| Formula | Space group | System | Functional | Remark | Surface energy per unit area [J m⁻²] | measured |
|---|---|---|---|---|---|---|
| GaInPAs | Pmm2, orthorhombic | (010) surface, 6.1 Å film | HISS | doubtful: it includes the strain energy of another functional's geometry | 0.80 | - |
| BiCuBa | P-6m2, hexagonal | (11-20) surface, 4.6 Å film | HSE06 | doubtful: it includes the strain energy of another functional's geometry | 0.57 | - |
| HfTiGe4 | C2/m | (110) surface, 8.9 Å film | PBEsol | - | 1.35 | - |
| VW2Cr3 | P4/mmm | (110) surface, 8.4 Å film | HISS | doubtful: it includes the strain energy of another functional's geometry | 3.91 | - |
| CdTlSb | Pnma, orthorhombic | (010) surface, 9.9 Å film | HSE06 | doubtful: it includes the strain energy of another functional's geometry | 0.30 | - |
| InNa5S4 | P2_1/m, monoclinic | (001) surface, 15.6 Å film | HSE06 | - | 0.30 | - |
| SnRuCa | P4/nmm, tetragonal | (100) surface, 9.0 Å film | BLYP | doubtful: it includes the strain energy of another functional's geometry | 0.79 | - |
| WAlO4 | P21/c | (010) surface, 9.0 Å film | r2SCAN | - | 1.16 | - |
| Mg3Ba | Fm-3m, cubic | (110) surface, 11.0 Å film | LDA | doubtful: it includes the strain energy of another functional's geometry | 0.69 | - |
| palladium (Pd) | - | (311) surface, 10.5 Å film | r²SCAN+SOC | doubtful: it includes the strain energy of another functional's geometry | 1.81 | Pd (fcc, Fm-3m): mean surface energy = 2.1 J/m² |
| PdMn2Sc3Ge3 | Amm2, orthorhombic | (010) surface, 16.9 Å film | HSE03 | not the ground state; doubtful: it includes the strain energy of another functional's geometry | 1.64 | - |
| MnK2H6 | Fm-3m, cubic | (110) surface, 8.6 Å film | PBEsol | - | 0.20 | - |
| PdCs2Te2 | Immm, orthorhombic | (010) surface, 12.3 Å film | PBEsol | - | 0.33 | - |
| Sb4SeTe5 | Imm2, orthorhombic | (100) surface, 4.3 Å film | r2SCAN | - | 0.11 | - |
| Zn2Pt3 | P4/mmm, tetragonal | (110) surface, 7.9 Å film | MACE-MPA-0 (machine-learned potential) | - | 1.54 | - |
| Sc2IrO6 | P42/mnm | (001) surface, 9.3 Å film | HSE06 | doubtful: it includes the strain energy of another functional's geometry | 1.65 | - |
| ZnNiY2O6 | R-3, rhombohedral | (11-20) surface, 10.9 Å film | CHGNet 0.3.0 (machine-learned potential) | - | 0.65 | - |
| In4PdIrBa2 | Amm2, orthorhombic | (010) surface, 6.8 Å film | PET-OMat-S (machine-learned potential) | - | 0.67 | - |
| NdO2 | C2/m | (010) surface, 6.0 Å film | PBEsol | - | 0.58 | - |
| LaCuGa | P-62m | (10-10) surface, 18.2 Å film | BEEF-vdW | doubtful: it includes the strain energy of another functional's geometry | 0.99 | - |
| MoV8 | I4/mmm, tetragonal | (100) surface, 4.5 Å film | r2SCAN | - | 2.75 | - |
| Mo8Ta | I4/mmm, tetragonal | (110) surface, 13.3 Å film | SevenNet-0 (machine-learned potential) | - | 2.49 | - |
| CuHg2InSe4 | Cm | (010) surface, 6.3 Å film | PBEsol | - | 0.28 | - |
| VMo4Ge3 | I4/mcm | (101) surface, 6.5 Å film | HSE06 | doubtful: it includes the strain energy of another functional's geometry | 2.07 | - |